First-principles data

EAM (force field) run on CuAu4Ni [P4/mmm] finished: cell volume per atom = 15.2 A^3/atom